formula	space group	theory	result
lead metaantimonate	P-31m	r2SCAN	valence-band hole effective mass within the ab plane 0.93 mₑ; mh* along c 0.52 mₑ
SnTiF6	C2/c	r2SCAN	hole mass 2° off the ab-plane normal 1.5 mₑ; mh at 2° to [100] 1.6 mₑ; m*h,b 2.1 mₑ
YTl3I6	C2	r2SCAN+rVV10	m*h,b 0.49 mₑ; hole effective mass at 4° from the a* axis 0.60 mₑ; effective hole mass along a direction tilted 4° from the c axis 1.4 mₑ
Pb2SBr2	Cmcm	r2SCAN+rVV10	mh* along c 0.44 mₑ; m*h,b 2.5 mₑ; hole effective mass along the a axis 4.5 mₑ